## A15 Mo3Ga, (100) facet
the study of adsorption in HSE06 (starting from r2SCAN's structures) results
adsorption energy of H by HSE06: -1.10 eV

## Ti6CN (P-31c), (2-1-12) facet
the study of adsorption in HSE06 (starting from r2SCAN's structures) results
remark: on one of two sides that nearly tie
adsorption energy of H by HSE06: -1.54 eV

## KMgAs (P4/nmm), (001) facet
the study of adsorption in HSE06 (starting from r2SCAN+rVV10's structures) results
remark: at this coverage
adsorption energy of H by HSE06: 1.35 eV

## Zr2O (Pbcn), (121) facet
the study of adsorption in HSE06 (starting from r2SCAN's structures) results
adsorption energy of H by HSE06: -1.32 eV

## LaRh3 (P6_3/mmc), (0001) facet
the study of adsorption in HSE06 (starting from r2SCAN's structures) results
adsorption energy of H by HSE06: -0.834 eV

## K3VO4 (I-42m), (101) facet
the study of adsorption in HSE06 (starting from r2SCAN's structures) results
adsorption energy of H by HSE06: 0.53 eV

## tetragonal Cu2S, (101) facet, slab: large
the study of adsorption in HSE06 (starting from r2SCAN's structures) results
remark: at this coverage
adsorption energy of H by HSE06: 0.12 eV

## NiPt3Si4 (P2_1/m), (012) facet
the study of adsorption in HSE06 (starting from r2SCAN's structures) results
adsorption energy of H by HSE06: -0.87 eV
adsorption energy of CH3 by HSE06: -0.57 eV
adsorption energy of H less that of CH3 by HSE06: -0.29 eV